First-principles data

When Ti5WZn2(100) (I4/mmm) (4.5-Å-thick slab) is calculated with HISS, the DOS within ~0.2 eV of EF is 0.832 states/eV per atom.
When the point defect Cr(Mn) in B2 MnPd (1/16 substitution) is calculated with HSE12s, the DOS within ~0.4 eV of EF is 0.354 states/eV per atom, the spin polarisation of the electronic states near the Fermi level is -0.82 %, the total spin moment per cell is 0.221 μ_B and the largest local magnetic moment (spin contribution) is 4.650 μ_B.
When Cd3STe2(010) (Imm2) (13.3-Å-thick slab) is calculated with HSE06 hybrid DFT, the avg. NN distance rNN is 2.633 angstrom, the vertical distance between the film's topmost and bottommost nuclei is 11.61 angstrom and the shortest interatomic distance d_min is 2.507 angstrom.
When a neutral Ta vacancy in TaRu5 (C2/c) (36-atom cell) is calculated with HSE06 hybrid DFT, the DOS within ~0.4 eV of EF is 0.783 states/eV per atom.